Crystal & Symmetry & System & Method & Result & experimental value \\
\hline
Ni4P2Y & P42/mnm, tetragonal & - & r2SCAN meta-GGA & width of the photon-energy range with indefinite permittivity 0.00 eV; C* 8; L* 74; a* 3; CIELAB yellow-blue coordinate b* 8; minimum ħω_p over polarizations 2.59 eV & - \\
F8Hg3O2Ta2 & P1, triclinic & - & HSE06 hybrid DFT & computed VBM–CBM gap 2.22 eV & - \\
Br4PtTl2 & I4/mmm, tetragonal & - & rev-vdW-DF2 & E_f -0.57 eV atom⁻¹ & - \\
BBe & P213, cubic & - & r2SCAN meta-GGA & magnetization M 0.00 μ_B/atom & - \\
BaMgO6Ta2 & Fm-3m, cubic & wavelength: 633, thickness: 200 & PBEsol, for the best-conducting or the mean polarisation & lowest plasmon energy (best-conducting or mean polarization) 2.37 eV & - \\
zirconium nitride iodide (ZrNI) & I-4m2, tetragonal & - & r2SCAN+rVV10 & volume per atom 24.2 Å³ per atom & - \\
distrontium germanide (Sr2Ge) & Fm-3m, cubic & - & r2SCAN meta-GGA & magnetization M 0.00 μ_B/atom & - \\
C4Lu2NiSc & Immm, orthorhombic & - & r2SCAN meta-GGA & E_f -0.46 eV atom⁻¹ & - \\
alpha-quartz-type beryllium difluoride & - & - & r2SCAN, of the electrons alone, at long wavelengths & optical birefringence 0.003; refractive index 1.352 & BeF2 (phase not stated): refractive index 1.33 (at 590 nm) \\
BCu2Li & Cmcm, orthorhombic & - & r2SCAN+rVV10 & volume per atom 10.1 Å³ per atom & - \\
Ag2NaO4Sb & P2/c, monoclinic & - & r2SCAN meta-GGA & E_f -1.14 eV atom⁻¹ & - \\
C2IY2 & C2/c, monoclinic & - & r2SCAN meta-GGA & crystallographic density Dx 5.25 g/cm^3; signed distance to the hull of all other phases (positive above) 8 meV/atom; E_coh per atom 5.77 eV atom⁻¹; N(EF) 0.24 per eV per atom & - \\